Calculated properties

| formula | case | theory | remark | result |
|---|---|---|---|---|
| one H2 molecule on free-standing pristine graphene | in its physisorption well | r²SCAN+rVV10 | - | distance of its centre of mass from the sheet's mid-plane 3.00 Å; acute angle between the molecule's axis and the sheet's normal 87 degrees; Bader charge of the molecule 0.00 e; shortest distance from the molecule's H to the sheet's C 3.15 Å; H-H bond length in the molecule 0.743 Å; largest displacement of an atom of the sheet 0.01 Å |
| one HF molecule on free-standing monolayer h-BN with a triangular nine-atom hole (six B and three N) whose 9 rim atoms each carry one H | at the top of the permeation barrier | r²SCAN+rVV10 | a lower path may be missing | distance of its centre of mass from the sheet's mid-plane 0.18 Å; lateral distance of its centre of mass from the defect's centre 0.45 Å; acute angle between the line from the molecule's F to its H and the sheet's normal 81 degrees; Bader charge of the molecule -0.02 e; shortest distance from the molecule's F to the sheet's H 2.29 Å; shortest distance from the molecule's H to the sheet's H 2.17 Å |